Calculated properties

[DFT (PBEsol)] MgRuIrGe in F-43m: density of states N(E) averaged over approximately EF ± 0.4 eV = 0.468 states/eV per atom
[TM] WHg₂TlF₆ in Immm, oxygen at the fluorine position (site 1 of 2), 1 of 18 replaced: density of states N(E) averaged over approximately EF ± 0.4 eV = 0.641 states/eV per atom